Computed values

1. amorphous InGaZnO4 (cooled at 270 K/ps), Ga atom (with a share of the trapped electrons; neighbours O at 1.86, 1.87 and 1.88 Å; nearest metal Zn at 2.54 Å; 1.76 Å from the defect) at an O vacancy (charge 0; the missing O was bonded to 2 Ga and 1 Zn; nearest metals Zn at 1.6 Å, Ga at 1.8 Å, Ga at 1.8 Å, Zn at 3.2 Å and In at 3.4 Å): r2SCAN ΔSCF (remark: not checked against measurements; a learned potential made the glass) ΔBE(Ga 2p) relative to the Ga mean in the defect-free film -0.25 eV
2. amorphous 2:1:1 indium-gallium-zinc oxide, Ga atom (neighbours O at 1.84, 1.88, 1.88 and 1.93 Å; nearest metal In at 3.16 Å), defect-free, quenched sample 6: r2SCAN ΔSCF (remark: not checked against measurements; a learned potential made the glass) ΔBE(Ga 2p) relative to the Ga mean in the defect-free film 0.16 eV